Computed values

At the DFT (PBEsol) level, an Al-for-Si substitution (Al_Si) (site 3 of 6) in GeSi11 in P-4m2 (4.55% Al) shows a theoretical largest gap near E_F of 0.286 eV and a theoretical energy of the lowest unoccupied state relative to the highest occupied state of 0.000 eV.
At the DFT (PBE) level, Ge2SnSiO8 in P-1 shows an average electron effective mass of 0.24 m₀.